Calculated properties

compound	symmetry	method	min. optical phonon freq. at Γ (imag. as negative) [cm-1]
tetragonal ZrCdMg$_{2}$	P4/mmm, tetragonal	BEEF-vdW	115.9